DFT results

Compound & Symmetry & Case & Functional & Volume [Å³ per atom] \\
\hline
Zn₃S₂Te & P3m1, #156 & biaxial ε∥ = +2%, (0001) plane & PET-OMAD-S (machine-learned potential) & 22.6 \\